Crystal  Space group  Functional  Energy of formation [eV per atom]
Co₃Al₃Cr₂O₁₂  R3  DFT-r2SCAN  -2.32
MnGeTe₃  R3̄  DFT-r2SCAN  -0.27
Ba₂IBrF₂  P4mm  DFT-r2SCAN  -3.31
elpasolite Cs₂LiLuCl₆  -  r2SCAN0  -2.48
BaSrAgSb  F4̄3m  r2SCAN+rVV10  -0.82
Li₇VF₉  Cm  r2SCAN+U  -3.10
Ca₂Pb₃O₈  R3̄m  r2SCAN+rVV10  -1.76
FeCrF₆  P2₁/c  DFT-HSE06  -2.87